DFT results

Calculations on Sc2C [P63mc] with r²SCAN yield a formation energy of -0.62 eV/atom.
Calculations on tetragonal Al2CO [I-42d] with GGA-PBEsol yield an electron effective mass of 0.36 m_e.
With r²SCAN, we obtain for trigonal Sn3Be3Se4Te2 [P3m1] (remark: doubtful: the gap is so narrow that the bands may be crossed or inverted) a calculated smallest direct gap of 0.914 eV.
Calculations on monoclinic BaSrY2Se6 [Cm] with MACE-MPA-0+D3(BJ) (machine-learned potential) (remark: doubtful: it relaxed to a cell whose proportions differ from the given one's by over 8%) yield a volume of 30.6 Å³/atom.
Calculations on CdHg3Te4 [R3m] with PET-OMAD-S (machine-learned potential) yield a formation energy of -0.19 eV/atom.
With LDA, we obtain for cubic VRhSb [F-43m] (at 7.5 GPa) a magnetic moment of 0.33 μB/atom.
Calculations on tetragonal In2Au4PBi [I4/mmm] with HSE (remark: doubtful: it relaxed to a cell whose proportions differ from the given one's by over 8%) yield a calculated band gap of 0.00 eV.
Calculations on monoclinic VWCN [Pm] (on the lattice of TaWCN) with PBEsol+DMFT yield a largest lasting moment of a d shell in the paramagnet of 0.076 μB, a largest instantaneous moment of a d shell of 1.739 μB and a mass enhancement of the quasiparticles of 1.180.
With Stillinger-Weber (force field), we obtain for orthorhombic Hg2Zn3S2Te3 [Imm2] a bulk modulus of 67 GPa.
Calculations on tetragonal FeSb2 [I4/mcm] with LDA (VWN) yield a magnetic moment of 0.73 μB/atom.
With r²SCAN, we obtain for monoclinic Ca2O2Br3 [C2/m] a density of states within about 0.4 eV of the Fermi level of 0.413 states/eV per atom and a highest zone-centre vibration of the computed cell of 1134 cm⁻¹.
With HSE, we obtain for tetragonal VRu2Zn [P4/mmm] (at 16 GPa) a calculated band gap of 0.00 eV.
With r²SCAN, we obtain for TaNbW2 [Fm-3m] a formation energy of -0.07 eV/atom.
With GGA-PBEsol, we obtain for trigonal Ga5AlPBi5 [P3m1] a shear modulus (Hill average) of 20.54 GPa, a Young's modulus (Hill average) of 53.50 GPa, an elastic constant C11 of 71.65 GPa, an elastic constant C12 of 34.67 GPa, an elastic constant C13 of 25.12 GPa and an elastic constant C33 of 93.23 GPa.
With r2SCAN+SOC, we obtain for tetragonal MgPt2Sn [I4/mmm] a calculated band gap of 0.00 eV.
Calculations on cubic TiIrZnAl [F-43m] (-1% uniaxial strain along [111]) with HSE yield a calculated smallest direct gap of 1.427 eV.
Calculations on rhombohedral NaCu4P3 [R-3m] with GGA-PBEsol yield a bulk modulus of 72 GPa.
With HSE, we obtain for Ba2CdCu [R3m] a calculated band gap of 0.00 eV.
With PET-OMAD-S (machine-learned potential), we obtain for tetragonal Ba4SbBiO [I4mm] an elastic constant C44 of 14.03 GPa, a Poisson's ratio (Hill average) of 0.268, a longitudinal speed of sound in a polycrystal of 3.004 km/s, a transverse speed of sound in a polycrystal of 1.690 km/s and an elastic Debye temperature of 169.2 K.
Calculations on monoclinic W3Al2Si4 [C2] with PET-MAD-S 1.6 (machine-learned potential) (remark: without LO-TO splitting) yield a highest zone-center phonon of 437 cm-1.
Calculations on tetragonal Cs2NaAuO [P4/mmm] with GGA-PBEsol (remark: doubtful) yield a hole mass (harmonic mean over directions) of 1.152 m_e.
Calculations on monoclinic ZnC4H4Se4 [C2] with HSE yield a calculated band gap of 2.65 eV.
Calculations on rhombohedral CoIr3Sb4Te4 [R3] (+2.4% biaxial strain in the (0001) plane) with HSE yield a strain normal to the (0001) plane of -1.442 %.
With GGA-PBEsol, we obtain for YPtAuAg [I-4m2] (+0.5% uniaxial strain along [001]) a lowest optical phonon at the zone centre (negative if imaginary) of 93.41 cm⁻¹.